First-principles data

DFT (r2SCAN) gives Ga₄CaAs₄ (P-3m1) a V/N of 22.9 Å3/atom.
hybrid DFT (HSE06) predicts that Ga2SeS (P63mc) has a N_v*K* (electrons, HSE06) of 5.1, a minimum eigenvalue of the electron effective mass tensor at the HSE06 level of 0.44 m_e, an effective mass m* of electrons along the axis of largest mass from the HSE06 hybrid functional of 0.58 m_e, a min[E_CB2(k) − E_CB1(k)] for k near the CBM (HSE06) of 0.28 eV, an assured N_v*K* for electrons (HSE06) of 5 and an assured conduction-band density of states effective mass at the HSE06 level of 1.41 m_e.
DFT (r2SCAN) gives Ga₂CuNb (P4/mmm) an enthalpy of formation of -0.32 eV/atom.
DFT (r2SCAN) gives Mn₃Pb₉O₁₆ (P-4n2) a V/N of 16.2 Å3/atom.
DFT (r2SCAN) gives a (10-1)-oriented V₄TiLa₄O₁₅ surface (C2/c) an E_vac − E_F of 3.14 eV.
DFT (r2SCAN) gives VNiPt2 (Pmmn) a bulk elastic modulus of 263 GPa.
r2SCAN+rVV10 gives fergusonite YNbO4 (C2/c) an enthalpy of formation of -3.52 eV/atom.
DFT (r2SCAN) gives a (113)-oriented NiTcSc₂ surface (P4/mmm) an E_surf of 1.76 J/m^2.
Boltzmann equation in PET-MAD, on a structure that the potential relaxed and DFT didn't predicts that ZnCdTeS (R3m) (temperature: 300) has a ratio of coherences' conductivity κ_C to total lattice thermal conductivity at 300 K (Boltzmann equation, machine-learned force field) of 0.56 %, a Γ_4ph/Γ_total of heat-carrying modes (300 K, BTE, ML potential) of 22.5 %, a κ-weighted median phonon MFP (MLIP, BTE, 300 K) of 140.2 nm, an a-axis lattice thermal conductivity at 300 K (BTE, machine-learned potential) of 11.32 W/mK, a κ_L along b at 300 K (BTE, MLIP) of 11.32 W/mK and a κ_ph ∥ c (300 K, BTE, ML potential) of 8.78 W/mK.
DFT (r2SCAN) predicts that Al₄Hf₅NaC₈ (R-3m) has a bulk elastic modulus of 162 GPa.
r2SCAN, from the optical spectrum predicts that Al₈Zn₉Na₂ (P6₃/mmc) has a Drude plasma frequency of 3.96 eV.
the Bethe-Salpeter equation (on r2SCAN's bands) gives selenious anhydride (P4₂/mbc) a Bethe-Salpeter binding energy E_b of the first singlet exciton of 1.147 eV, an energy offset ΔE of the lowest optically bright exciton from the lowest singlet state of 16 meV, an offset above S_1 of the lowest singlet exciton that is not optically dark of 16 meV, a total oscillator strength of the lowest bright exciton of 3.80 per nm³, an oscillator strength f of the lowest-energy bright exciton, maximized over light polarization of 11.4 per nm³ and an exciton singlet–triplet splitting of 638.0 meV.